Task: estimate the DFT (r2SCAN) result for orthorhombic GaAlTa4 (space group Cmmm).
Answer: formation energy per atom -0.15 eV per atom

Task: estimate the DFT (LDA) result for monoclinic C4Cl6 (space group C2/m) (at a pressure of 3 GPa).
Answer: calculated minimum vertical band gap 3.809 eV